Computed values

Calculations on CuGdOSe in P4/nmm (uniaxial ε_[100] = +2.25%, ε_⊥ = 0) with hybrid DFT (HSE06) (remark: without LO-TO splitting) yield a highest optical phonon frequency at Γ of 492 cm-1.